* orthorhombic ordered Ga0.5Al0.5Bi (Ama2, No. 40): PBEsol volume 31.9 Å³/atom
* 6H-ZnS (P63mc), +2% biaxial strain in the (10-10) plane: r2SCAN calculated smallest direct gap 2.502 eV [measured: unstrained ZnS (6H, P63mc): band gap 3.84 eV]
* RuRhAl4 (Cmmm): WC (remark: doubtful: it includes the strain energy of another functional's geometry) formation energy -0.69 eV/atom
* Al2SSe2 (Cc), +0.5% uniaxial strain along [001]: MACE-MPA-0 (machine-learned potential) energy relative to the unstrained cell 0.128 meV/atom, uniaxial stress, positive in tension 0.331 GPa
* TiVRh (P2/c), +1.5% biaxial strain in the (001) plane: HSE06 volume 14.5 Å³/atom
* orthorhombic In3Sr7O2 (Cmmm, No. 65), uniaxial [100] strain of +2%: PBEsol volume 28.0 Å³/atom
* orthorhombic Hg2KCl5 (Immm, No. 71): PBEsol lowest optical phonon at the zone centre (negative if imaginary) -70.32 cm⁻¹
* MgSnN2O8 (C2/m): PBEsol electron effective mass 0.47 m_e
* tetragonal AlLiSiS4 (I-4, No. 82): PET-OMAD-S (machine-learned potential) elastic constant C44 23.52 GPa, Poisson's ratio (Hill average) 0.289, longitudinal speed of sound in a polycrystal 4.899 km/s, transverse speed of sound in a polycrystal 2.670 km/s, elastic Debye temperature 321.8 K
* hexagonal Hf4C2AsS (P-6m2, No. 187), uniaxial [0001] strain of -0.5%: r2SCAN mean transverse strain 0.147 %
* CO2 (P42/mnm), started as P41212: RPA@r2SCAN formation energy -1.38 eV/atom
* trigonal In2ZnPt2 (P-3m1, No. 164), at a pressure of 8 GPa: HSE06 elastic constant C33 310.9 GPa, elastic constant C44 70.64 GPa, Poisson's ratio (Hill average) 0.344, longitudinal speed of sound in a polycrystal 4.400 km/s, transverse speed of sound in a polycrystal 2.145 km/s, elastic Debye temperature 275.5 K
* rhombohedral Ti2GaCuO6 (R3, No. 146), (10-10) in-plane biaxial strain of -3.6%: MACE-MPA-0 (machine-learned potential) volume 10.2 Å³/atom
* rhombohedral Pb4CdS4Se (R3m, No. 160), uniaxial [11-20] strain of +1.5%: PBEsol volume 25.1 Å³/atom
* monoclinic Rb3K3H4Cl2 (C2, No. 5): HISS electron effective mass 0.62 m_e
* trigonal WNb6TaC4 (P3m1, No. 156), (0001) in-plane biaxial strain of +0.5%: r2SCAN-L density of states within about 0.4 eV of the Fermi level 0.422 states/eV per atom
* triclinic C20H14MnS10 (P-1, No. 2): HSE06 (remark: doubtful: it includes the strain energy of another functional's geometry) formation energy 0.04 eV/atom
* hexagonal VS2 (P6_3/mmc, No. 194): LDA density of states within about 0.4 eV of the Fermi level 0.678 states/eV per atom
* Mg2Y3 (P4/mmm): MEAM (force field) volume 27.9 Å³/atom
* tetragonal Mn2YGeSi (I4mm, No. 107): PBEsol+DMFT largest lasting moment of a d shell in the paramagnet 1.988 μB, largest instantaneous moment of a d shell 2.642 μB
* CrFePt6 (P4/mmm): WC (remark: doubtful: it includes the strain energy of another functional's geometry) formation energy -0.22 eV/atom
* monoclinic BiSbSe3 (Cc, No. 9): PBEsol (remark: doubtful: the gap is so narrow that the bands may be inverted) hole mass (harmonic mean over directions) 0.512 m_e
* rhombohedral In2NiCo2 (R3m, No. 160): r2SCAN density 9.071 g/cm³, mean distance to the nearest neighbour 2.584 Å, lattice constant a 4.312 Å, lattice constant c 13.85 Å, mean distance from the In site to its 14 nearest neighbours 2.867 Å
* cubic LaMg2Sr (Fm-3m, No. 225): HSE12 calculated band gap 0.00 eV